First-principles data

Crystal; Space group; System; Theory; Remark; Result
hexagonal LaPd5; P6/mmm; (21-31) surface plane; r2SCAN; -; WF 4.3 eV
tetragonal SmMn2Ge2; I4/mmm; (112) surface plane; r2SCAN; -; surface energy 1.3 J m⁻²
tetragonal PrIr2Zn4; P42/mnm; -; r2SCAN; -; V/N 17 Å³/atom
B2 RhGa; -; (100) surface plane; r2SCAN+rVV10; -; WF 4.4 eV
monoclinic In2Se5; Cc; -; r2SCAN+rVV10; -; "ρ 5.35 g/cm3; energy relative to competing phases 19 meV atom⁻¹; cohesive energy E_c 3.15 eV/atom"
YPd2In2; P21/m; (10-1) surface; r2SCAN; -; surface energy 1.1 J m⁻²
orthorhombic Cu2GeTe2Se; Imm2; -; r2SCAN; -; formation energy -0.2 eV/atom
cubic ScNi; Pm-3m; (110) surface plane; the study of adsorption in the RPA (on RPBE's orbitals and structures); -; "RPA site-preference energy of CO (top minus best other site) 0.44 eV; ΔE_RPA (top − best non-top site) for H adsorption 0.54 eV"
triclinic Ge8Se7S; P-1; -; r2SCAN+D4; -; magnetic moment 0.0 μB/atom
cubic Sn6GeO8; F-43m; -; HSE06; -; minimum direct CB1–CB2 splitting near the CBM (HSE06, up to 5 eV) 1.17 eV
tetragonal Ag8Al7HfTe16; I-4; -; HSEsol; -; V/N 30 Å³/atom
cubic YZr3Ir2; Fd-3m; -; r2SCAN; -; "ρ 9.59 g/cm3; energy relative to competing phases 178 meV atom⁻¹; cohesive energy E_c 6.52 eV/atom; density of states at the Fermi level 1.05 per eV per atom"
orthorhombic Mg6Pb2Si; Immm; -; r2SCAN; -; "G 37 GPa; elastic modulus (E) 88 GPa"
tetragonal Zr8Pd3Ag; P4/mmm; (100) surface plane, slab: large; r2SCAN; -; E_ad of F using r²SCAN -3.03 eV
Cu2Te3; C2/m; (111) surface; optB86b-vdW; -; surface energy 0.4 J m⁻²
Au3Al(NO2)4(NO3)16; P-1; (11-1) surface; r2SCAN+rVV10; may be polar; surface energy 0.3 J m⁻²